Simulation summary

Q: What does r2SCAN+rVV10 give for the etch step (*Si)2(*SiF)Si• + COF2(g) → (*Si)2(*SiF)SiF + COF(g) (the dangling bond taking F from COF2) on mono-F-terminated Si(100)-(2×1) (one F bonded to each dimer atom) (1.18 nm² cell) (remark: this method missed its lab check on barriers; semilocal DFT tends to lower or remove radicals' barriers)?
A: The energy barrier from the adsorbed state is 1.25 eV, the apparent activation barrier relative to the separated reactants is 0.82 eV, the reverse activation barrier relative to the adsorbed products is 1.60 eV and the overall activation energy with desorption included, taken as the largest climb from any state to a later one is 1.25 eV.

Task: estimate the ωB97M-V/SMD//B3LYP-D4 result for the Si-Si bond-breaking attack of OH⁻(aq) on the SiH(SiH3)F-SiH3 cluster model of silicon (3 further explicit waters, etchant at 1 mol/L, associative path) (remark: this method missed its lab check).
Answer: electronic complexation energy (reactant complex minus separated reactants) -29.1 kJ/mol, ΔE_elec of TS1 (Si–O formation, 2 H transfers) vs. separated reactants -27.9 kJ/mol, electronic energy of the first intermediate (adduct) relative to the separated reactants -92.9 kJ/mol, electronic energy change from the separated reactants to the second transition state, in which the Si–Si bond is cleaved -67.1 kJ/mol, INT2 electronic energy relative to infinitely separated reactants (bond broken, new substituent on the central atom) -65.8 kJ/mol and electronic energy ΔE of the third TS (transfer of H) measured from the isolated reactants -57.0 kJ/mol

Task: estimate the DFT-r2SCAN result for wurtzite GaN doped with 16.7% Sc on the cation sites, with the dopants aligned in continuous columns along the c axis (stress-free, Ga40Sc8N48 cell) (remark: not checked against measurements).
Answer: kt² 3.8 %

Task: estimate the r2SCAN+rVV10 result for tricarbonyl(trimethylenemethane)ruthenium adsorbed on a full inhibitor layer of HCOOH (bound by HCOOH + OH* → CHO2* + H2O; 1.4 per nm²) on methylated a-SiO2 representing SiOCH, with surface densities of 2.8 nm⁻² for Si-CH3 and 1.4 nm⁻² for OH (1.45 nm² cell) (remark: not checked against measurements; one patch of a glass that a learned potential made; the slab may have a lower form).
Answer: molecular ΔE_ads (negative for binding) -0.52 eV

Task: estimate the detailed balance with unit sticking on r2SCAN+rVV10//rev-vdW-DF2 result for WBr3/t-WSi2(112) (Si-terminated) (remark: the same calculation in rev-vdW-DF2 missed its lab check on binding energies).
Answer: log10 of the desorption rate constant in s⁻¹ at 200 °C -41.2, log10 of the desorption rate constant in s⁻¹ at 300 °C -30.8 and log10 of the desorption rate constant in s⁻¹ at 400 °C -23.6

Task: estimate the r2SCAN+rVV10 result for MgCp2 adsorbed on bare RuAl(110) (coverage 1.00 per nm², reacted: split into MgC5H5 (on Al and Ru) and C5H5 (on Ru), 5 Mg-C bonds opened) (remark: this method missed its lab check; other products may be lower).
Answer: reactive adsorption energy relative to the gas-phase molecule (negative = exothermic) -2.87 eV

Q: What does ωB97M-V without VV10//ωB97X-D3(BJ) give for gaseous InPhCl2 (name: dichloro(phenyl)indium)?
A: The permanent dipole moment (PDM) is 4.15 D.

Task: estimate the HSE06 ΔSCF on r2SCAN+rVV10 geometries result for a C atom (in C2H6GaO; bonded to 3 H and C) of the adsorbed product of the step O-GaEt2* + H2O → O-GaEt(OH)* + C2H6 (earlier: GaEt3 binds at O-H and loses Et as C2H6) on hydroxylated w-ZnO(0001) with a bridging OH coverage of 5.6 nm⁻² (coverage 0.92 per nm²) (remark: not checked against measurements; the slab has an unscreened polarization field; the product may have lower forms).
Answer: C 1s core-level shift with respect to C bound to 3 H and one C in gas-phase triethylgallium -1.78 eV

Q: What does optB88-vdW//rev-vdW-DF2 give for the reaction Mo(C6H6)* → Mo(cyclo[CCHCHCHCHCH])* + H* on Mo(110) (remark: the same calculation in rev-vdW-DF2 missed its lab check)?
A: The activation energy from the adsorbed reactant is 0.92 eV.

Task: estimate the DFT-HSE06 result for B replacing Zr in monoclinic ZrO2 (remark: this charge state isn't settled).
Answer: nearest-neighbour distance dNN of B (neighbour: O), charge +3 1.37 Å, B off-site displacement, q = +3 1.39 Å, nearest-neighbour distance dNN of B (neighbour: O), charge -1 1.37 Å and B off-site displacement, q = -1 1.29 Å

Task: estimate the PBEsol ΔSCF on r2SCAN geometries result for S replacing O in ordered Hf0.5Zr0.5O2 [No. 7] (polar orthorhombic phase, Hf and Zr in alternate (001) planes, charge +2, on the O site with 2 Hf at 2.04 to 2.13 Å and 1 Zr at 2.17 Å, atom: O with 1 S at 1.70 Å, 1 Hf at 2.09 Å and 1 Zr at 2.23 Å, 1.7 Å from the defect) (remark: such values missed their lab check).
Answer: O 1s core-level shift relative to the same site in the perfect crystal 2.29 eV and O 1s core-level binding energy shift relative to the average over O sites in the perfect crystal 2.06 eV

Q: What does DD-RSH-CAM give for Ga replacing Y in YAG (Y3Al5O12) [No. 230]?
A: The ZPL (e⁻ capture at q = +1) is 5.84 eV, the lattice reorganization energy λ (e⁻ capture, initial q = +1) is 1.53 eV, the mean phonon energy Eph for capture of an electron by the +1 charge state is 68 meV, the lower bound on the HR factor for electron capture at charge +1 is 22.4, the classical barrier height Eb for radiationless electron capture at defect charge +1 is 3.04 eV and the luminescence peak if a centre of charge +1 captures an electron radiatively is 4.31 eV.

Q: What does r2SCAN ΔSCF give for an O atom (neighbours Ga at 2.03 Å (which has 4 O), Zn at 2.04 Å (4 O), In at 2.09 Å (6 O), Zn at 2.11 Å (4 O); 3.61 Å from the defect) at interstitial H (charge -1; as H on metal; nearest metals Zn at 1.7 Å, In at 2.1 Å, Zn at 2.9 Å, Ga at 3.0 Å and In at 3.2 Å) in InGaZnO4 with an amorphous structure (remark: not checked against measurements; a learned potential made the glass; usually not the lowest form at this charge; includes a lasting rearrangement of the glass; without the cell's charged background, about 0.2 eV higher per unit of positive charge)?
A: The O 1s core-level shift (CLS) from the mean O binding energy in the pristine film is 0.81 eV.

Q: What does ωB97M-V/SMD//B3LYP-D4 with 12 explicit outer waters give for [Ni(H2O)6]²⁺ + N2H4 ⇌ [Ni(N2H4)(H2O)5]²⁺ + H2O in water (ligand, in any protonation state: hydrazine) (remark: this method missed its lab check; the method's mean absolute error on like measurements is 1.8 log units)?
A: The log10 of the stability constant at 25 °C is 4.5 and the standard-state reaction Gibbs free energy (25 °C) is -25.9 kJ/mol.

Q: What does r2SCAN-D4//ωB97X-D3(BJ) give for the gas-phase ion-pair formation e⁻ + ScCl3(SMe2) → ScCl2(SMe2)⁺ + Cl⁻ + e⁻ (remark: not checked against measurements)?
A: The Eth (thermochemical, 0 K) is 7.73 eV.

Task: estimate the HSE06 on r2SCAN geometries result for an O atom (bonded to 1 In and 2 Ga; 3.31 Å from the defect) at an O vacancy holding one H (charge +1; as H on metal; the missing O was bonded to 3 In; nearest metals In at 2.0 Å, In at 2.2 Å, In at 2.5 Å, Ga at 3.4 Å and In at 3.4 Å) in a-In-Ga-O (cation ratio In:Ga = 1:1) (remark: such values missed their lab check; a learned potential made the glass).
Answer: C_Q (e²qQ/h) of ¹⁷O 5.42 MHz